We ran r2SCAN on LaPd6Te2 (I4mm) and found that its electronic density of states at the Fermi level N(EF) is 0.40 per eV per atom.